Simulation summary

SrCaPd$_{2}$Zn(001) surface (Imm2), outermost layer Ca, subsurface Pd$_{2}$Zn
functional: r²SCAN
work function: 2.33 eV

Nb$_{5}$Cu$_{4}$Si$_{4}$(001) surface (I4/m), outermost layer Nb$_{5}$Cu$_{4}$Si$_{4}$, subsurface Nb$_{5}$Cu$_{4}$Si$_{4}$
functional: r²SCAN
outer atoms move out from slab middle (Si): 0.12 Å
outer atoms move out from slab middle (Cu): -0.01 Å
outer atoms move out from slab middle (Nb): -0.19 Å

SrSi$_{7}$N$_{10}$ (Pc), $\mathrm{N_{Si}}$, site 2a at 0.65 0.38 0.28
functional: HSE
remark: further charges may be stable
transition level above valence band (-2/-3): 3.66 eV
transition level below conduction band (-2/-3): 1.66 eV

actinium(III) chloride(10-10) surface (P6$_{3}$/m), outermost layer Cl, subsurface Cl and Ac
functional: r2SCAN+rVV10
outer atoms move out from slab middle (Cl): 0.03 Å